First-principles data

- BaPd$_{2}$Au (R$\bar{3}$m): r2SCAN meta-GGA n(Ba 5p) per atom summed over filled states 6.0, occupied Ba 5p band centre relative to E$_{F}$ -13.70 eV, n(Pd 4d) per atom summed over filled states 9.5, occupied Pd 4d band centre relative to E$_{F}$ -2.43 eV, n(Au 5d) per atom summed over filled states 9.8, occupied Au 5d band centre relative to E$_{F}$ -4.44 eV
- C10H4AgN2S8 (Pnnm): r2SCAN+rVV10 n(H 1s) per atom summed over filled states 0.6, occupied H 1s band centre relative to E$_{F}$ -7.08 eV, n(S 3p) per atom summed over filled states 3.7, occupied S 3p band centre relative to E$_{F}$ -4.93 eV
- BaZnBe$_{2}$(BO$_{3}$)$_{2}$F$_{2}$ (P$\bar{3}$): r2SCAN meta-GGA n(O 2p) per atom summed over filled states 5.0, occupied O 2p band center relative to the valence band maximum -2.85 eV, n(F 2p) per atom summed over filled states 5.7, occupied F 2p band center relative to the valence band maximum -3.60 eV
- La$_{2}$Co$_{2}$Ga$_{2}$C (C2/m): r2SCAN meta-GGA n(Ga 4s) per atom summed over filled states 1.2, occupied Ga 4s band centre relative to E$_{F}$ -6.46 eV, n(Ga 4p) per atom summed over filled states 2.2, occupied Ga 4p band centre relative to E$_{F}$ -2.12 eV, n(C 2p) per atom summed over filled states 3.1, occupied C 2p band centre relative to E$_{F}$ -3.77 eV
- Nb$_{4}$VGa$_{3}$ (I4/mcm): r2SCAN meta-GGA n(Nb 4d) per atom summed over filled states 4.2, occupied Nb 4d band centre relative to E$_{F}$ -1.86 eV, n(V 3d) per atom summed over filled states 3.8, occupied V 3d band centre relative to E$_{F}$ -1.46 eV, n(Ga 4s) per atom summed over filled states 1.0, occupied Ga 4s band centre relative to E$_{F}$ -6.94 eV
- Sc3RuGa3 (C2/m): r2SCAN meta-GGA n(Sc 3d) per atom summed over filled states 1.7, occupied Sc 3d band centre relative to E$_{F}$ -1.68 eV, n(Ru 4d) per atom summed over filled states 7.5, occupied Ru 4d band centre relative to E$_{F}$ -2.16 eV, n(Ga 4s) per atom summed over filled states 1.2, occupied Ga 4s band centre relative to E$_{F}$ -6.60 eV
- NiTiS$_{2}$ (Pnma): r2SCAN meta-GGA n(Ni 3d) per atom summed over filled states 8.8, occupied Ni 3d band centre relative to E$_{F}$ -2.20 eV, n(Ti 3d) per atom summed over filled states 2.8, occupied Ti 3d band centre relative to E$_{F}$ -3.23 eV, n(S 3p) per atom summed over filled states 4.6, occupied S 3p band centre relative to E$_{F}$ -4.96 eV
- Li$_{2}$YBiS$_{4}$ (P2/m): r2SCAN meta-GGA n(Y 4d) per atom summed over filled states 1.8, n(Bi 6s) per atom summed over filled states 2.0, occupied Bi 6s band center relative to the valence band maximum -9.72 eV, n(Bi 6p) per atom summed over filled states 2.1, n(S 3p) per atom summed over filled states 4.9, occupied S 3p band center relative to the valence band maximum -2.19 eV